First-principles data

DyInI3Br (P-1) by r²SCAN+rVV10 -> highest value of the Brillouin figure n⁷p²/(ρv) 2300.4 10⁻⁹ m² s/kg, orientation-averaged dn/dp 124.85 10⁻³ per GPa